DFT results

1. Pt2ZrHfSe4Te4 (space group Cm): r2SCAN (remark: doubtful: it includes the strain energy of another functional's geometry) mixing enthalpy with respect to P3m1 HfPtSe2Te2 and P3m1 ZrPtSe2Te2 0.154 meV/atom